Calculated properties

According to DD-PBE0 on HSE06 geometries, Y on the Sn site in rutile SnO2 (space group P42/mnm) (charge 0, spin 1/2, about Cs symmetry, nucleus: Sn with 6 O at 1.99 to 2.14 Å, 2.14 Å from the atom with the most spin) (remark: the isotropic part lacks core polarization) has a Fermi contact term of the ¹¹⁹Sn hyperfine interaction of 119 MHz and an anisotropic ¹¹⁹Sn hyperfine coupling constant b (A∥ = a + 2b) of 4.47 MHz.